Simulation summary

Task: estimate the r²SCAN result for CSi3 [Pmma].
Answer: density 2.592 g/cm3, ⟨dNN⟩ 1.998 Å, lattice constant a 3.542 Å, unit cell dimension b 7.126 Å, c-axis lattice parameter 4.887 Å and avg. NN distance at the C site (4 neighbors) 1.954 Å